DFT results

formula	space group	system	theory	remark	work function [eV]
BaIr$_2$Sn$_2$	-	slab cut parallel to the (010) plane, thickness t ≈ 12 Å (ordered-cell indices), Ge substitution at the outermost Sn sites	DFT (r2SCAN)	-	3.71
Ru$_2$Co	P$\bar{6}$m2	(11$\bar{2}$0)-oriented surface, 4.0 Å slab	BLYP	-	3.77
Mn$_3$Ga	P6$_3$/mmc	(10$\bar{1}$0)-oriented surface, 4.4 Å slab	DFT (r2SCAN)	not the ground state; doubtful	4.75
NbW$_2$Mo	F$\bar{4}$3m	(110)-oriented surface, 9.0 Å slab	r²SCAN+SOC	-	4.64
CoPd4Al5	P4/mmm	(110) surface, 4.2 Å film	hybrid DFT (HSE06)	doubtful	4.73
Ta2BP	P63/mmc	(11-20) surface, 8.3 Å film	vdW-DF2	-	4.34
ScTiIr	P-62m	(10-10) surface, 9.4 Å film	DFT (LDA)	-	2.96
Pt$_2$CuIn	I4/mmm	(100)-oriented surface, 8.1 Å slab	DFT (r2SCAN)	-	4.75
CoPtCu4	P-3m1	(11-20) surface, 7.8 Å film	hybrid DFT (HSE06)	-	4.37
TaVMoC$_2$	R3m	(11$\bar{2}$0)-oriented surface, 7.6 Å slab	optB88-vdW	-	4.21
TiNi$_3$Zn$_2$	P4/mmm	(101)-oriented surface, 10.5 Å slab	DFT (r2SCAN)	-	4.36
CrPtNi3	C2/m	(100) surface, 19.0 Å film	r²SCAN+rVV10	-	4.55
Nb$_5$WMn$_4$	P4/mmm	(110)-oriented surface, 8.7 Å slab	r²SCAN+rVV10	-	4.58
MoVS$_4$	-	2D slab	DFT (r2SCAN)	-	6.14
FeSn	-	(10-11) film, about 8 Å thick, with In for the outermost Sn	DFT (r2SCAN)	doubtful	4.37
HfTaVC$_2$	R3m	(11$\bar{2}$0)-oriented surface, 9.3 Å slab	vdW-DF3-opt1	-	3.60
Zr2S	P-3m1	(11-20) surface, 3.5 Å film	r²SCAN+SOC	-	3.67
ScNb$_2$B$_6$	P6/mmm	(10$\bar{1}$0)-oriented surface, 13.9 Å slab	hybrid DFT (HSE06)	-	5.02
BaIr4In6	-	(001) film, about 10 Å thick (on the ordered crystal's own axes)	DFT (r2SCAN)	-	4.01
Pd$_2$In$_3$	P$\bar{3}$m1	(11$\bar{2}$0)-oriented surface, 4.5 Å slab	DFT (r2SCAN)	-	4.42
Sr$_3$In$_4$Ge$_2$	C2/m	(010)-oriented surface, 4.6 Å slab	DFT (r2SCAN)	-	3.10
ScZr$_2$N$_3$	P$\bar{3}$m1	(10$\bar{1}$0)-oriented surface, 5.5 Å slab	TM	-	3.99
L21 TiPd$_2$In	-	(110)-oriented surface, 6.7 Å slab	MS-B86bl	-	4.17
TiMnPtAl	F$\bar{4}$3m	(110)-oriented surface, 8.5 Å slab	DFT (r2SCAN)	doubtful: the run may have ended in a false, metastable or unconverged electronic or spin state	4.49